First-principles data

reaction Ru(CH2CHCHCH2)(PhEt)* → Ru(cyclo[C(CHCH3)CHCHCHCHCH])(CH2CHCHCH2)* + H* on Ru(0001) precovered with 7.5 O per nm², 1.59 nm² cell, PhEt: ethylbenzene by rev-vdW-DF2 → TS C···H distance (bond cleavage) 1.56 angstrom, magnitude of the TS imaginary frequency with the slab atoms held fixed 874 cm^-1, net charge on the adsorbate at the saddle point (Bader partitioning) 0.13 e, zero-point energy correction to the forward activation energy -0.13 eV
CH2CH* + O* → C2H2* + OH* on Rh(100) by rev-vdW-DF2 (remark: a lower path, on which other bonds change too, may exist) → TS C···H distance (bond cleavage) 1.36 angstrom, H···O distance in the TS geometry (bond making) 1.31 angstrom, magnitude of the TS imaginary frequency with the slab atoms held fixed 1476 cm^-1, net charge on the adsorbate at the saddle point (Bader partitioning) -0.94 e, zero-point energy correction to the forward activation energy -0.08 eV
reaction Cu(Me-amd)* → Cu(CH3NC(CH3)NCH2)* + H* on Al-terminated θ-CuAl2(001) precovered with 2.7 CH3CH(CH2)CH3 per nm², 1.46 nm² cell, Me-amd: N,N'-dimethylacetamidinate by rev-vdW-DF2 (remark: the surface itself rearranges; the layer rearranges into a higher form than its reference, and a lower one may exist; the search may have missed a lower arrangement of the layer) → TS C···H distance (bond cleavage) 1.69 angstrom, magnitude of the TS imaginary frequency with the slab atoms held fixed 633 cm^-1, net charge on the adsorbate at the saddle point (Bader partitioning) -3.01 e, zero-point energy correction to the forward activation energy -0.22 eV
step in which surface-bound cyclopentadienyl reacts with one O adatom to leave the CCHCHCHCH ring and OH bound to Cu(111) by rev-vdW-DF2 → TS C···H distance (bond cleavage) 1.48 angstrom, H···O distance in the TS geometry (bond making) 1.20 angstrom, magnitude of the TS imaginary frequency with the slab atoms held fixed 1314 cm^-1, net charge on the adsorbate at the saddle point (Bader partitioning) -1.20 e, zero-point energy correction to the forward activation energy -0.16 eV